Calculated properties

Task: estimate the transition-state theory on HSE06-D3(BJ)//r²SCAN+rVV10 result for MoCl5 adsorbed on a full inhibitor layer of 1,3-dimethylimidazol-2-ylidene (bound by IMe + H* → C5H9N2*; 0.7 per nm²) on OH-terminated amorphous SiO2 (4.1 OH nm⁻²) (simulation cell cross-section 1.45 nm²) (remark: not checked against measurements; one patch of a glass that a learned potential made; the slab has a lower form; with estimated vibrations).
Answer: activation energy for molecular desorption from the Arrhenius equation at 400 °C 2.28 eV, log10 of the molecular desorption rate constant in s⁻¹ at 250 °C -4.3, log10 of the molecular desorption rate constant in s⁻¹ at 400 °C 0.7 and log10 of the molecular desorption rate constant in s⁻¹ at 550 °C 3.7